HSE06 hybrid DFT gives tetragonal Ba₂Mg₄Ni₂ZnCd (P4mm, tetragonal) a theoretical bandgap energy of 0.00 eV. evGW0@PBEsol predicts that rhombohedral MgLa₂TiO₆ (R-3, rhombohedral) has a theoretical bandgap energy of 6.10 eV. PBEsol0 gives Sr2Ca2P2Se (I4/mmm) (at 1 GPa) a theoretical bandgap energy of 1.79 eV. HSE06 hybrid DFT gives tetragonal Y₂MnPt₃Si₄ (P-4m2, tetragonal) a theoretical bandgap energy of 0.00 eV. AM05 predicts that Sr3RhC3P2N (Pm) has a theoretical bandgap energy of 0.23 eV. mBEEF gives BaVS3 (Pm-3m) a theoretical bandgap energy of 0.00 eV. GGA-PBEsol predicts that rhombohedral CoAu₂AgIn₂ (R3m, rhombohedral) (remark: doubtful: it relaxed to a cell whose proportions differ from the given one's by over 8%) has a theoretical bandgap energy of 0.00 eV. LAK predicts that monoclinic Zr₂Ti₃Ge₄ (P2₁/c, monoclinic) has a theoretical bandgap energy of 0.00 eV. HSE06 hybrid DFT gives TiNb3C4 (Pmm2) (on the lattice of TiNb3B4) a theoretical bandgap energy of 0.00 eV. r2SCAN meta-GGA predicts that monoclinic Al₂B₄As₃PSb₂ (Cm, monoclinic) (+3% strain applied along the [010] axis) has a theoretical bandgap energy of 0.47 eV. r2SCANh gives high quartz (silicon dioxide) a theoretical bandgap energy of 7.12 eV. In the lab, SiO2 (α-quartz, P3121) shows a band gap of 8.9 eV. GGA-PBEsol predicts that weberite-type Gd₃NbO₇ (C222₁, orthorhombic) has a theoretical bandgap energy of 2.43 eV. HSE06 hybrid DFT gives Pb2Hg2S3Te (Pmmm) a theoretical bandgap energy of 0.00 eV. rMS-RPBEl gives delta-Al₃Ni₂ (shear strain of +2.25% between the [1-100] and [0001] directions) a theoretical bandgap energy of 0.00 eV. PBEsol+DMFT gives tetragonal Al₄Co₅ (I4/mmm, tetragonal) (using the Fe₄Co₅ cell parameters) a theoretical bandgap energy of 0.00 eV. optB86b-vdW predicts that orthorhombic BiSbO₂Se (Cmmm, orthorhombic) has a theoretical bandgap energy of 0.00 eV. WC gives La2W2C3 (C2/m) a theoretical bandgap energy of 0.00 eV. vdW-DF2 gives monoclinic Zn₂LaAuTe₄ (P2/m, monoclinic) (pressure: 2 GPa) a theoretical bandgap energy of 0.00 eV. rev-vdW-DF2 gives InAl3S4 (P63mc) (+1% biaxial strain in the (0001) plane) a theoretical bandgap energy of 1.26 eV. GGA-PBEsol gives La7YO12 (Pm) (+1.6% biaxial strain in the (001) plane) a theoretical bandgap energy of 2.36 eV. PBE0 predicts that Cu2CdSiSe4 (I-42m) (on the lattice of Cu2CdGeSe4) has a theoretical bandgap energy of 2.06 eV. HISS gives monoclinic Co₂Ag₂Ir₃ (Cm, monoclinic) (+1.6% equibiaxial strain in (001)) a theoretical bandgap energy of 0.00 eV. HISS gives trigonal CoNi₈CuSn₂ (P3m1, trigonal) (remark: doubtful: the cell isn't fully relaxed) a theoretical bandgap energy of 0.00 eV. QSGW gives rock-salt strontia a theoretical bandgap energy of 6.56 eV. Experiment gives it a band gap of 6.0 eV.